{"compound": "GaAs (space group F-43m) doped with 6.9×10²⁰ cm⁻³ Tl occupying 3.12% of the Ga sublattice", "system": "periodically repeated neutral dopants, lattice constants fixed at the undoped r2SCAN values, no SOC", "method": "LAK on r2SCAN geometries", "remark": "not checked against measurements", "shift of the valence band edge on doping (aligned at the host's cores) [eV]": 0.039, "spectral weight kept by the valence band edge [%]": 97, "share of the valence band edge on Tl [%]": 1.8, "shift of the conduction band edge on doping (aligned at the host's cores) [eV]": -0.015, "spectral weight kept by the conduction band edge [%]": 100, "share of the conduction band edge on Tl [%]": 2.6}